Calculated properties

With MACE-MPA-0 (machine-learned potential), we obtain for bismuth incorporated on the cadmium sublattice in ordered Cd0.5Zn0.5S (#115) (under -1.5% of biaxial strain in the (001) plane, 1 in 8) a ΔE_sub of 1.9 eV.

Calculations on Cd substituting for Li in NaLiTa2O6 (R3) (1 in 4) with PBEsol (remark: doubtful) yield a ΔE_sub of 3.3 eV.

Calculations on lead incorporated on the indium sublattice in α′-Ag3In (1 in 8) with PET-OMAD-S (machine-learned potential) yield a ΔE_sub of 0.7 eV.

With r2SCAN, we obtain for zirconium incorporated on the tantalum sublattice in WC-type tantalum nitride (1 in 18) a ΔE_sub of -0.2 eV.

Calculations on P substituting for N (site 2 of 6) in GaAlN2 (Cm) (1 in 12) with PBEsol+D3 (remark: doubtful: it includes the strain energy of another functional's geometry) yield a ΔE_sub of 3.6 eV.

With rev-vdW-DF2, we obtain for bismuth incorporated on the tellurium sublattice (site 1 of 3) in ordered W0.5Mo0.5S0.5Te1.5 (#156) (1 in 12) a ΔE_sub of 1.3 eV.

With PET-OMat-S (machine-learned potential), we obtain for Al substituting for Sn (next to 6 S) in SnSSe (P3m1) (1 in 8) (remark: doubtful: it includes the strain energy of another functional's geometry) a ΔE_sub of -0.6 eV.

With PET-OMat-S (machine-learned potential), we obtain for tantalum incorporated on the niobium sublattice in a sheet of NbWS4 (1 in 6) a ΔE_sub of 0.0 eV.

Calculations on carbon incorporated on the nitrogen sublattice (next to 1 Ti and 5 Zr) in ordered Zr0.75Ti0.25N (#123) (1 in 16) with LDA (remark: doubtful: it includes the strain energy of another functional's geometry) yield a ΔE_sub of 2.5 eV.

With r2SCAN, we obtain for Sb substituting for Sn (site 8 of 10) in Sn5Ge (P1) (1 in 20) (remark: doubtful: it includes the strain energy of another functional's geometry) a ΔE_sub of 0.3 eV.

Calculations on tellurium incorporated on the bromine sublattice in Cs2SnBr2I4 (#139) (1 in 8) with LDA yield a ΔE_sub of 2.4 eV.

Calculations on lead incorporated on the scandium sublattice (site 1 of 2) in ordered Sc0.75Al0.25N (#166) (1 in 12) with LDA (remark: doubtful: it includes the strain energy of another functional's geometry) yield a ΔE_sub of 7.5 eV.

Calculations on sulfur incorporated on the nitrogen sublattice (site 3 of 4) in α-silicon nitride (1 in 16) with SevenNet-0+D3(BJ) (machine-learned potential) yield a ΔE_sub of 3.2 eV.

With PET-MAD-S 1.6 (machine-learned potential), we obtain for Al substituting for Ge (site 5 of 9) in Ge3Si (P3m1) (1 in 27) a ΔE_sub of 0.3 eV.

With rSCAN, we obtain for indium incorporated on the yttrium sublattice in yttrium fluoride (#221) (1 in 8) (remark: doubtful: it includes the strain energy of another functional's geometry) a ΔE_sub of 6.6 eV.

With PBEsol+D3, we obtain for carbon incorporated on the nitrogen sublattice in wurtzite indium nitride (1 in 18) (remark: doubtful: it includes the strain energy of another functional's geometry) a ΔE_sub of 3.6 eV.